DFT-HSE06 predicts that Y2TaNbO8 (C2) (remark: doubtful: it includes the strain energy of another functional's geometry) has an enthalpy of mixing ΔH_mix from the C2/c end members YTaO4 and YNbO4 of 0.272 meV/atom.